Computed values

[rev-vdW-DF2] Si₂* dissociation to 2 Si* on Ru(0001) (remark: this method missed its lab check; an adsorbate's atoms are at most weakly bonded to each other): activation barrier from the adsorbed reactant = 0.22 eV